* zircon-type gadolinium vanadate: r2SCAN+U saturation magnetisation μ_0M_s 0.00 T, energy change from FM to the most stable non-FM ordering -1 meV per magnetic atom
* Gd3CuO6 (P-1): r2SCAN+U saturation magnetisation μ_0M_s 0.00 T, energy change from FM to the most stable non-FM ordering -3 meV per magnetic atom
* Sr2CrNbO6 (Fm-3m, no. 225): r2SCAN+U saturation magnetisation μ_0M_s 0.00 T